First-principles data

## Pd<sub>2</sub>MgNiO<sub>4</sub> [#12]
DFT (PBE) results
density of states within about 0.2 eV of the Fermi energy: 0.324 states/eV per atom
spin polarization around the Fermi energy: 18.44 %
maximum atom-resolved spin moment: 0.103 μB

## CdTi<sub>4</sub>P<sub>4</sub>S [#139]
DFT (PBE) results
density of states within about 0.2 eV of the Fermi energy: 0.754 states/eV per atom

## Ti<sub>2</sub>NiZn [#123]
DFT (PBEsol) results
density of states within about 0.2 eV of the Fermi energy: 1.218 states/eV per atom
⟨v<sub>F</sub>⟩: 2.054 10⁵ m/s

## PtCu [#156], (0001)-plane biaxial strain: +0.75%
DFT-LDA results
density of states within about 0.2 eV of the Fermi energy: 0.553 states/eV per atom
energy difference ΔE with respect to the unstrained lattice: 2.022 meV/atom
average of the two in-plane principal stresses (tension taken as positive): 3.259 GPa

## Cu [#225]
r2SCAN meta-GGA results
density of states within about 0.2 eV of the Fermi energy: 0.285 states/eV per atom
⟨v<sub>F</sub>⟩: 11.41 10⁵ m/s

## Mg<sub>2</sub>Ni<sub>3</sub>Ga [#166]
DFT (PBEsol) results
density of states within about 0.2 eV of the Fermi energy: 0.472 states/eV per atom

## MoCoSi [P-62m], +1.5% uniaxial strain along [11-20], other dimensions held
WC results
density of states within about 0.2 eV of the Fermi energy: 1.116 states/eV per atom

## TiN [Fm-3m], on the lattice of InN
r2SCAN meta-GGA results
density of states within about 0.2 eV of the Fermi energy: 0.641 states/eV per atom
⟨v<sub>F</sub>⟩: 5.105 10⁵ m/s
polycrystalline shear modulus in the Voigt-Reuss-Hill approximation: 60.20 GPa
modulus of elasticity (Hill average): 136.9 GPa
elastic stiffness coefficient c<sub>11</sub>: 87.42 GPa
elastic stiffness coefficient c<sub>12</sub>: 50.70 GPa
measured: unstrained TiN (NaCl type, Fm-3m): Young's modulus 390 GPa; unstrained TiN (cubic, Fm-3m): shear modulus 192 GPa

## Ca<sub>2</sub>AuGaO<sub>4</sub> [#123]
r2SCAN meta-GGA results
density of states within about 0.2 eV of the Fermi energy: 0.143 states/eV per atom

## BiTaP<sub>2</sub>Cl<sub>2</sub> [#187]
SCAN results
density of states within about 0.2 eV of the Fermi energy: 0.523 states/eV per atom

## BaCaCu<sub>2</sub>O<sub>4</sub> [#38], at 2 gigapascals
WC results
density of states within about 0.2 eV of the Fermi energy: 0.183 states/eV per atom

## Ce<sub>2</sub>GaSb<sub>4</sub>As [#107]
r2SCAN meta-GGA results
density of states within about 0.2 eV of the Fermi energy: 0.899 states/eV per atom

## Heusler ZrCu<sub>2</sub>Al
DFT (PBEsol) results
density of states within about 0.2 eV of the Fermi energy: 0.306 states/eV per atom
⟨v<sub>F</sub>⟩: 7.345 10⁵ m/s

## HfSnP<sub>2</sub>I<sub>2</sub> [#6], (100)-plane biaxial strain: -3%
r²SCAN+rVV10 results
density of states within about 0.2 eV of the Fermi energy: 0.268 states/eV per atom

## ZrHfN<sub>2</sub> [#59], uniaxial [010] strain of -1.5%
DFT-LDA results
density of states within about 0.2 eV of the Fermi energy: 0.255 states/eV per atom

## TaNbCo<sub>6</sub> [#187]
WC results
density of states within about 0.2 eV of the Fermi energy: 0.970 states/eV per atom

## Nb2Se5 [I4/mmm]
DFT (PBE) results
density of states within about 0.2 eV of the Fermi energy: 0.548 states/eV per atom

## Hf4TiCN4 [R3m], -4.5% biaxial strain in the (0001) plane, other dimensions held
DFT (PBEsol) results
density of states within about 0.2 eV of the Fermi energy: 0.275 states/eV per atom
energy difference ΔE with respect to the unstrained lattice: 103.1 meV/atom
average of the two in-plane principal stresses (tension taken as positive): -36.20 GPa

## TaNbSe<sub>3</sub> [#11], uniaxial [010] strain of -3%
DFT (PBE) results
density of states within about 0.2 eV of the Fermi energy: 0.403 states/eV per atom
energy difference ΔE with respect to the unstrained lattice: 7.900 meV/atom
σ (uniaxial, tension positive): -4.329 GPa

## Heusler VNi2Sn [Fm-3m]
r2SCAN meta-GGA results
density of states within about 0.2 eV of the Fermi energy: 1.029 states/eV per atom
⟨v<sub>F</sub>⟩: 2.287 10⁵ m/s
spin polarization around the Fermi energy: 39.11 %
maximum atom-resolved spin moment: 1.841 μB

## SrPtZn [#46]
RPBE results
density of states within about 0.2 eV of the Fermi energy: 0.428 states/eV per atom

## CrFePt2Cd2 [No. 160]
r2SCAN meta-GGA results
remark: not the ground state
density of states within about 0.2 eV of the Fermi energy: 0.552 states/eV per atom
spin polarization around the Fermi energy: -1.65 %
maximum atom-resolved spin moment: 3.618 μB

## CoIr [#166], with the lattice vectors of CoFe
DFT-LDA results
density of states within about 0.2 eV of the Fermi energy: 1.214 states/eV per atom
⟨v<sub>F</sub>⟩: 4.442 10⁵ m/s
spin polarization around the Fermi energy: 11.55 %
maximum atom-resolved spin moment: 0.699 μB

## ZrSeTe [#187]
revPBE results
remark: doubtful
density of states within about 0.2 eV of the Fermi energy: 0.381 states/eV per atom

## TiVCu<sub>3</sub>Cd<sub>3</sub> [#99], with the lattice vectors of TiVCu<sub>3</sub>In<sub>3</sub>
DFT (PBE) results
density of states within about 0.2 eV of the Fermi energy: 0.853 states/eV per atom
spin polarization around the Fermi energy: -13.84 %
maximum atom-resolved spin moment: 1.226 μB

## WTaTe4 [P-6m2]
rev-vdW-DF2 results
density of states within about 0.2 eV of the Fermi energy: 0.554 states/eV per atom

## AuIn<sub>8</sub>Sb [#21]
DFT (PBEsol) results
density of states within about 0.2 eV of the Fermi energy: 0.480 states/eV per atom

## Sr<sub>2</sub>N [#166], with the lattice vectors of Ca<sub>2</sub>N
optB88-vdW results
density of states within about 0.2 eV of the Fermi energy: 0.383 states/eV per atom
⟨v<sub>F</sub>⟩: 3.959 10⁵ m/s

## Zn<sub>2</sub>FeSi [#225], with the lattice vectors of Co<sub>2</sub>FeSi
DFT (PBE) results
density of states within about 0.2 eV of the Fermi energy: 0.678 states/eV per atom
⟨v<sub>F</sub>⟩: 3.638 10⁵ m/s
spin polarization around the Fermi energy: -25.81 %
maximum atom-resolved spin moment: 0.913 μB
Drude ħω_p (rms average over x, y and z): 4.862 eV
orientationally averaged ρλ figure of merit: 8.453 10⁻¹⁶ Ω m²

## MoCSi [#107]
r2SCAN meta-GGA results
density of states within about 0.2 eV of the Fermi energy: 0.598 states/eV per atom
⟨v<sub>F</sub>⟩: 4.654 10⁵ m/s

## half-Heusler MgPtSb
DFT-LDA results
density of states within about 0.2 eV of the Fermi energy: 0.411 states/eV per atom
⟨v<sub>F</sub>⟩: 8.088 10⁵ m/s

## LaIrGe [#109], uniaxial [001] strain of +0.8%
DFT (PBEsol) results
density of states within about 0.2 eV of the Fermi energy: 0.538 states/eV per atom
energy difference ΔE with respect to the unstrained lattice: 0.664 meV/atom
σ (uniaxial, tension positive): 0.664 GPa